Simulation summary

1. zirconium monosulfide (P6₃/mmc, hexagonal): r²SCAN near-Fermi-level density of states (DOS, window half-width ≈ 0.2 eV) 0.384 states/eV per atom, ⟨v_F⟩ 4.033 10⁵ m/s, total energy with respect to the P4/nmm structure -89.86 meV atom⁻¹